Computed values

α-cristobalite SiO2(101) with 4.9 single silanols per nm², reaction Ga-O-H* + SiH3(NiPr2) → Ga-O-SiH3* + HNiPr2 (next cycle's ligand exchange; following O-H* + GaMe3 → O-GaMe2* + CH4 and then O-GaMe2* + H2O → O-GaMe(OH)* + CH4 and then O-GaMe(OH)* + H2O → O-Ga(OH)2* + CH4; the grafted Ga is bonded to one O and one OH of the surface), 1.63 nm² cell | HSE06-D3(BJ)//r2SCAN+rVV10 (remark: r2SCAN+rVV10 missed its lab check on barriers; a barrierless path may exist; the reference surface relaxed to a lower form; the starting fragment isn't quite the equation's) | forward barrier relative to an intermediate 0.82 eV | ΔETS (vs. separated reactants) -0.21 eV | ΔE‡_rev (adsorbed products → TS) 0.80 eV | overall barrier Eb (biggest climb from any state to a downstream state, up to and including desorption) 0.82 eV